Calculated properties

Compound  Space group  System  Functional  Remark  Result  experiment
RuCoPbO6  P312  -  WC  -  density of states within about 0.4 eV of the Fermi level 0.592 states/eV per atom; spin polarisation near the Fermi level 11.68 %; largest spin moment on one atom 0.619 μB  -
Ag1 Au1 Pt2 Sc4  R-3m, No. 166  Pt_Au⁰, 32-atom cell  LDA  -  density of states within about 0.4 eV of the Fermi level 0.771 states/eV per atom  -
CsCl-type TiCo  -  -  AM05  -  density of states within about 0.4 eV of the Fermi level 1.224 states/eV per atom; spin polarisation near the Fermi level 10.53 %; largest spin moment on one atom 0.747 μB  -
Mo3 W5  P4/mmm, No. 123  -  r²SCAN  -  density of states within about 0.4 eV of the Fermi level 0.497 states/eV per atom  -
B1 Ge3 V5  P6₃/mcm, No. 193  Ga_B, 1 in 4  r2SCAN+SOC  -  density of states within about 0.4 eV of the Fermi level 0.705 states/eV per atom  -
B1 Pt4 Sr1  P6/mmm, No. 191  -  HSE  -  density of states within about 0.4 eV of the Fermi level 0.374 states/eV per atom  -
Al1 As4 Ga7 P4  P-1, No. 2  -  HISS+SOC  -  density of states within about 0.4 eV of the Fermi level 0.278 states/eV per atom  -
C1 V2  P-3m1, No. 164  Sn_V, 1 in 18  vdW-DF3-opt1  -  density of states within about 0.4 eV of the Fermi level 0.585 states/eV per atom  -
La2 O2 Zn1  I4/mmm, No. 139  V_O⁰, 25-atom cell  HISS  -  density of states within about 0.4 eV of the Fermi level 0.435 states/eV per atom  -
Nb7 O9 Sr1  P4/mmm, No. 123  V_Nb⁰ (site 1 of 3), 34-atom cell  MS1  -  density of states within about 0.4 eV of the Fermi level 0.199 states/eV per atom  -
Ru2NiB2  P4/mbm  Co substituting for Ru, 1 in 16  AM05  -  density of states within about 0.4 eV of the Fermi level 0.673 states/eV per atom  -
Au6 Cu1 V1  Pmmm, No. 47  Zn_Cu, 1 in 4  GGA-PBEsol  -  density of states within about 0.4 eV of the Fermi level 0.695 states/eV per atom; net spin moment of the cell 0.000 μB; largest spin moment on one atom 2.503 μB  -
Au3Ag12In  P4/mmm  -  MS-B86bl  -  density of states within about 0.4 eV of the Fermi level 0.273 states/eV per atom  -
La1 Rh4 Sb3 Sr2  P-4m2, No. 115  -  HSE  -  density of states within about 0.4 eV of the Fermi level 0.486 states/eV per atom  -
Ge2 Hf3 Ni4 Si2  Immm, No. 71  -  r²SCAN  -  density of states within about 0.4 eV of the Fermi level 0.344 states/eV per atom; shear modulus (Hill average) 112.0 GPa; Young's modulus (Hill average) 278.1 GPa; Poisson's ratio (Hill average) 0.242; longitudinal speed of sound in a polycrystal 5.650 km/s; transverse speed of sound in a polycrystal 3.295 km/s  -
Fe1 Se1 Te1  P2/m, No. 10  Cl_Se, 1 in 8  r²SCAN  -  density of states within about 0.4 eV of the Fermi level 0.283 states/eV per atom; spin polarisation near the Fermi level -2.17 %; net spin moment of the cell 0.993 μB; largest spin moment on one atom 0.471 μB  -
Fe2 Ni1 Pt1  I4/mmm, No. 139  -  HISS  -  density of states within about 0.4 eV of the Fermi level 0.307 states/eV per atom; spin polarisation near the Fermi level -47.09 %; largest spin moment on one atom 3.354 μB  -
Mo7 V1  R-3m, No. 166  Hf_V, 1 in 4  r²SCAN  -  density of states within about 0.4 eV of the Fermi level 0.510 states/eV per atom  -
Al1 Ca4 Cu6 In1 Sn8  I-42m, No. 121  -  SG4  -  density of states within about 0.4 eV of the Fermi level 0.266 states/eV per atom; energy of mixing from Ca2Cu3AlSn4 and Ca2Cu3InSn4 in the P-4m2 structure -1.265 meV/atom  -
Y1 Zn9 Zr2  C2/m, No. 12  Na_Zr, 1 in 6  GGA-PBEsol  -  density of states within about 0.4 eV of the Fermi level 0.568 states/eV per atom  -
Ga3 Pd2 Rh1 Sc3  P-62m, No. 189  V_Pd⁰, 27-atom cell  SG4  -  density of states within about 0.4 eV of the Fermi level 0.641 states/eV per atom  -
Co3 Ga1 Sc2  P6₃/mmc, No. 194  -  HISS  -  density of states within about 0.4 eV of the Fermi level 0.366 states/eV per atom; spin polarisation near the Fermi level -34.47 %; largest spin moment on one atom 1.952 μB  -
Al5 In1 P4 Sb2  P3m1, No. 156  V_Al⁰ (site 1 of 5), 48-atom cell  r²SCAN  -  density of states within about 0.4 eV of the Fermi level 0.178 states/eV per atom  -
Ta3Nb4N7  Amm2  Hf substituting for Nb (site 4 of 4), 25% Hf  r2SCAN+SOC  -  density of states within about 0.4 eV of the Fermi level 0.236 states/eV per atom  -
Co12 Nb1 Ta1 W2  Pmm2, No. 25  -  r²SCAN  -  density of states within about 0.4 eV of the Fermi level 0.595 states/eV per atom; spin polarisation near the Fermi level -24.85 %; largest spin moment on one atom 0.716 μB  -
Cu1 Pd2 Ta1  I4/mmm, No. 139  Cu_Pd⁰, 32-atom cell  HISS  -  density of states within about 0.4 eV of the Fermi level 0.424 states/eV per atom  -
γ′-TiNi₃  -  -  MS0  doubtful: the average over energy may be far from the value at the Fermi level itself, and can even change the other way  density of states within about 0.4 eV of the Fermi level 0.574 states/eV per atom  -
Ti5Zn2Ga5  C2/m  -  AM05  -  density of states within about 0.4 eV of the Fermi level 0.609 states/eV per atom  -
Au1 In3 Pd4  P4/mmm, No. 123  -  rMS-RPBEl  -  density of states within about 0.4 eV of the Fermi level 0.369 states/eV per atom  -
rock-salt CeSb  -  -  GGA-PBEsol  -  density of states within about 0.4 eV of the Fermi level 4.465 states/eV per atom; spin polarisation near the Fermi level 66.48 %; largest spin moment on one atom 0.717 μB  ordered moment 2.06 μB (NaCl structure, for Ce)
B6 Cr5  Cmmm, No. 65  -  HSE  -  density of states within about 0.4 eV of the Fermi level 0.394 states/eV per atom  -
NiAs-type AlP  -  S_P, 1 in 24  optB86b-vdW  -  density of states within about 0.4 eV of the Fermi level 0.121 states/eV per atom  -